Calculated properties

- Mg3CuAu4 (P4/mmm): DFT-r2SCAN unscreened Drude plasma energy 7.88 eV, minimum unscreened ħω_p over polarizations 7.42 eV, Q_LSP (−ε′/ε″) at 633 nm 2.1, solar absorptance α_s (opaque) 16 %, daylight transmittance of a 10 nm film 29 %, spectral width of the hyperbolic regime 0.00 eV
- CoSnF4 (P-1): r2SCAN+U atomic volume 14 Å³/atom
- Li2TlRhF6 (C2/c): DFT-r2SCAN electron effective mass along an axis tilted 11 degrees from [10−1] 1.8 mₑ, m_e* along b 2.7 mₑ, effective mass of electrons at an angle of 25° to the crystallographic c axis 5.6 mₑ
- Sc3Cu2Zn (P-3m1): DFT-r2SCAN stiffness coefficient c11 162 GPa, stiffness coefficient c12 60.7 GPa, stiffness coefficient c13 51.2 GPa, stiffness coefficient c33 170 GPa, stiffness coefficient c44 42.4 GPa, stiffness coefficient c14 -12.5 GPa
- ZrNb2Sb (Cmcm): DFT-r2SCAN stiffness coefficient c44 51.2 GPa, stiffness coefficient c55 105 GPa, stiffness coefficient c66 46.4 GPa
- PtSbP (P21/c): DFT-r2SCAN ε_2^inter(3 eV) 24, ε_2^inter(5 eV) 10
- HfZn (Pm-3m): DFT-r2SCAN formation energy per atom -0.2 eV per atom
- Li3CoMnO5 (C2/m): r2SCAN+U shifted to the HSE06 gap direct absorption onset at α = 1 μm⁻¹ 3.75 eV, theoretical onset–gap separation (E_onset − E_gap) 0.04 eV, direct absorption onset at α = 10 μm⁻¹ 4.25 eV, direct absorption coefficient at 589 nm 0.00 per μm, theoretical maximum power conversion efficiency of a 0.5 μm thick solar cell from direct absorption 0.4 %
- Eu(H2PO4)2 (P1): r2SCAN+rVV10 average Bader volume of Eu 18.2 Å³, average Bader volume of H 1.4 Å³, average Bader volume of P 2.8 Å³, average Bader volume of O 15.9 Å³
- Sc5RuAg4 (P4/mmm): DFT-r2SCAN Sc-3d N(E_F) per eV per Sc atom 0.75, Ru-4d N(E_F) per eV per Ru atom 0.25, Ag-4d N(E_F) per eV per Ag atom 0.062
- La2Pt4Ga3Ge (P-4m2): DFT-r2SCAN real part of the dielectric constant at a wavelength of 633 nm -6.0, optical dielectric constant (imaginary part, 633 nm) 12
- Pr3Si2S8I (C2/c): DFT-r2SCAN conduction-band effective mass 1.70 mₑ
- Dy3TmS6 (R-3): DFT-HSE06 (remark: 4f levels left out) theoretical smallest direct band-gap energy E_g,dir 3.64 eV
- BaBi2O4 (R-3m): r2SCAN+rVV10 shifted to the HSE06 gap direct absorption onset at α = 1 μm⁻¹ 3.58 eV, theoretical onset–gap separation (E_onset − E_gap) 0.42 eV, direct absorption onset at α = 10 μm⁻¹ 3.71 eV, direct absorption coefficient at 589 nm 0.00 per μm, theoretical maximum power conversion efficiency of a 0.5 μm thick solar cell from direct absorption 0.8 %
- Sr3NiRu2O9 (P-3m1): r2SCAN+U V_zz(Ni) 0.057 ×10²¹ V/m², Ni quadrupolar asymmetry parameter η_Q 0.00, Ni quadrupolar coupling magnitude 0.223 MHz, highest-frequency Ni NQR line 0.112 MHz, V_zz(Ru) -0.78 ×10²¹ V/m², Ru quadrupolar asymmetry parameter η_Q 0.00
- Ca2Rh2ZnAl (Ibam): DFT-r2SCAN (remark: metallic, and in good metals electrons carry most of the heat) Pugh ratio (K/G) 2.38, compressional wave velocity 4.29 km s⁻¹, transverse sound velocity 2.22 km s⁻¹, average sound velocity 2.49 km s⁻¹, characteristic Debye temperature Θ 273 K, minimum lattice contribution to the thermal conductivity 0.66 W m-1 K-1